Calculated properties

a 3-atom Sn cluster on Si(111), with one CH3 on each top Si atom, lowest form found, unreacted with the surface by r2SCAN+rVV10 (remark: this method missed its lab check; may include a change of the surface itself) => binding energy per atom against isolated adatoms (positive if bound) 1.58 eV, energy to detach one atom as an isolated adatom 2.70 eV, binding energy per atom against free atoms (positive if bound) 2.00 eV
Pt cluster of 3 atoms on β-Si3N4(10-10) carrying 4.5 NH2/nm² and 4.5 NH/nm², lowest-energy isomer identified, without surface reaction by PBEsol (remark: the same calculation in r2SCAN+rVV10 missed its lab check; an atom lies within the surface; may include a change of the surface itself) => binding energy per atom against isolated adatoms (positive if bound) 0.98 eV, energy to detach one atom as an isolated adatom 2.51 eV